Calculated properties

[PET-OMat-S (machine-learned potential)] EuSrO2 (space group #10): mean atomic volume = 17.0 Å^3/atom
[DFT-r2SCAN] ordered Hf0.25Zr0.75Se2 (space group #65): formation energy per atom = -1.19 eV/atom